rhombohedral CrFeO₃ (space group R3̄) was studied in PBE+U, where its enthalpy of formation equals -1.99 eV per atom.

Within DFT-r2SCAN, monoclinic LuAgNa₂Cl₆ (space group P2₁/c) is found to have a volume per atom of 24.2 A^3/atom.